vdW-DF2 run on SiO2 (space group P6222), +0.5% uniaxial strain along [0001] finished: frequency of the lowest Γ-point optical mode (negative values denote imaginary frequencies) = -63.23 cm^-1